Simulation summary

formula  system  functional  remark  reactant adsorption energy (negative if bound) [eV]
α-quartz SiO2(10-10) with a vicinal silanol density of 7.6 nm⁻²  etch step (*O)SiF3 + HF(g) → *OH + SiF4(g) (HF breaking the last Si-O back bond, with a neighbouring group of the surface as the proton's relay; once the site has reacted with 2 HF), cell area 1.31 nm²  HSE06-D3(BJ)//r2SCAN+rVV10 with a ωB97M-V cluster correction  not checked against measurements  -0.57